Calculated properties

Task: estimate the PBEsol+SOC result for orthorhombic Ta2AlCo5 [C222, orthorhombic] (remark: doubtful: it includes the strain energy of another functional's geometry).
Answer: mixing enthalpy with respect to I4/mmm TaAl3 and I4/mmm TaCo3 -40.97 meV per atom